{"formula": "ZnHfN2", "sg": "P3m1", "xc": "SevenNet-0 (machine-learned potential)", "lowest optical phonon at the zone centre (negative if imaginary) [cm⁻¹]": 81.33}
{"formula": "BaGeN2", "sg": "P4/nmm", "xc": "PBEsol", "lowest optical phonon at the zone centre (negative if imaginary) [cm⁻¹]": 77.70}
{"formula": "GeSn3Te3Se", "sg": "Amm2", "xc": "PBEsol", "lowest optical phonon at the zone centre (negative if imaginary) [cm⁻¹]": 36.40}
{"formula": "Rh2PdAl", "sg": "P4/mmm", "case": "on the lattice of Rh2CuAl", "xc": "r²SCAN", "lowest optical phonon at the zone centre (negative if imaginary) [cm⁻¹]": 54.70}
{"formula": "TiRh2Al3", "sg": "P4/mmm", "case": "ε_biax = -0.75% in the (001) plane", "xc": "HISS", "lowest optical phonon at the zone centre (negative if imaginary) [cm⁻¹]": 122.2}
{"formula": "In3GaTe2Se2", "sg": "R3m", "case": "sheared by +1.5% between the [1-100] and [11-20] axes", "xc": "r2SCAN+D3(BJ)", "lowest optical phonon at the zone centre (negative if imaginary) [cm⁻¹]": 17.15}
{"formula": "MgCdSi2P4", "sg": "I-4", "case": "ε_biax = +1.2% in the (001) plane", "xc": "r²SCAN", "lowest optical phonon at the zone centre (negative if imaginary) [cm⁻¹]": 92.70}
{"formula": "K2Li2TiSe4", "sg": "C222", "case": "sheared by +2.25% between the [100] and [001] axes", "xc": "r²SCAN", "lowest optical phonon at the zone centre (negative if imaginary) [cm⁻¹]": 30.41, "mean electronic relative permittivity": 4.005, "long-wavelength refractive index (mean over directions)": 2.001}